Calculated properties

According to DFT (r2SCAN), Y₂Au₃Zn₄Al (space group #115) has a resistivity times mean free path along worst axis of 19.5 ×10⁻¹⁶ Ω m².
At the DFT (r2SCAN) level, Ti3Pd4Zn4 (space group Immm) shows a mean Bader charge (Ti) of 1.42 e, a mean Bader charge (Pd) of -1.03 e and a mean Bader charge (Zn) of -0.03 e.